First-principles data

CoSiTi (P-62m, #189), indium-on-titanium substitution, on 1 of 9 sublattice sites; HSE06; energy of substitution 3.2 eV
Co3InY3 (Cmcm, #63), tin-on-indium substitution, on 1 of 6 sublattice sites; r²SCAN; energy of substitution -0.5 eV
Al9NbTi2 (C2/m, #12), gallium-on-aluminum substitution (site 2 of 5), on 1 of 27 sublattice sites; rev-vdW-DF2 (remark: doubtful: it includes the strain energy of another functional's geometry); energy of substitution 0.1 eV
OSbSe, lead-on-antimony substitution in a sheet, on 1 of 10 sublattice sites; HSE06; energy of substitution 0.2 eV
Au5GeIn (P4/mmm, #123), silicon-on-indium substitution, on 1 of 4 sublattice sites; PBEsol; energy of substitution 0.8 eV
Au4InSn5 (C2/m), Li substituting for Au (next to 2 In and 4 Sn), 1 in 20; PET-OMat-S (machine-learned potential); energy of substitution 0.1 eV
Li2O6PdTe (R3, #146), bromine-on-tellurium substitution, on 1 of 4 sublattice sites; r²SCAN; energy of substitution 7.1 eV
Ba3Ge2Si2 (Immm), Ga substituting for Si, 1 in 10; PBEsol; energy of substitution -0.3 eV
In3Pd2 (P-3m1, #164), beryllium-on-palladium substitution, on 1 of 18 sublattice sites; r²SCAN (remark: doubtful); energy of substitution 2.0 eV
2H-CuAlO2 (P63/mmc), Sc substituting for Cu, 1 in 8; optB88-vdW (remark: doubtful: it includes the strain energy of another functional's geometry); energy of substitution -1.4 eV
In3N2P (Cmc21, #36), magnesium-on-indium substitution (site 3 of 3), on 1 of 12 sublattice sites; OFR2 (remark: doubtful: it includes the strain energy of another functional's geometry); energy of substitution -0.6 eV
B2 RuAl (Pm-3m), Y substituting for Ru, 1 in 16; r²SCAN; energy of substitution 1.6 eV
S3SeSnTi (Imm2, #44), arsenic-on-selenium substitution, on 1 of 6 sublattice sites; PBEsol; energy of substitution 1.0 eV
B2Ba4N4O (Cmce, #64), gallium-on-boron substitution, on 1 of 8 sublattice sites; r²SCAN; energy of substitution 3.8 eV
orthorhombic Cd2O4Sn, arsenic-on-cadmium substitution, on 1 of 8 sublattice sites; r²SCAN+rVV10 (remark: doubtful: it includes the strain energy of another functional's geometry); energy of substitution 2.2 eV
L12 MnNi3, lithium-on-manganese substitution, on 1 of 8 sublattice sites; PET-OMat-S (machine-learned potential); energy of substitution 0.5 eV